Calculations on a (101)-oriented film of manganese(II) nitride (with a thickness of about 11 Å) with HSE03 (remark: not the ground state) yield a net spin moment of 1.90 μB per atom.

With LDA, we obtain for a neutral W-site vacancy in TaWSi (Pnma, #62) (24-site supercell) a density of states within about 0.4 eV of the Fermi energy of 0.499 states/eV per atom.

Calculations on a neutral W-site vacancy (site 1 of 2) in TiTaW2Co12 (Amm2, #38) (32-site supercell) with PBEsol yield a density of states within about 0.4 eV of the Fermi energy of 1.279 states/eV per atom, a DOS spin polarization near EF of -13.64 %, a cell spin magnetic moment of 5.205 μ_B and a largest local spin magnetic moment μ_spin of 0.536 μ_B.

Calculations on a substitutional As impurity at the S site (site 4 of 6) in ZrSn3S6Se2 (P3m1, #156) (1-in-18 replacement) with HSE06+D3(BJ) yield a calculated width of the largest electronic gap close to EF of 0.667 eV, a calculated energy separation between the highest filled and lowest empty states of 0.667 eV, a cell spin magnetic moment of 1 μ_B and a largest local spin magnetic moment μ_spin of 0.381 μ_B.